Calculated properties

At the DFT (PBE) level, Fe7NiB4 (space group Amm2) shows an average bond length from Fe to its 15 closest atoms of 2.487 Å.